formula; space group; case; method; result
Cu3TaAs2I2; Cmm2; +1.5% biaxial strain in the (010) plane; PW91; "hole effective mass (harmonic mean over directions) 0.507 m₀; strain energy 2.253 meV/atom; average of the two in-plane principal stresses (tension taken as positive) 0.907 GPa"
rhombohedral Na₂TaNbO₆; #148; -; SevenNet-l3i5 (machine-learned potential); lowest zone-centre optic mode frequency (negative when imaginary) -118.0 1/cm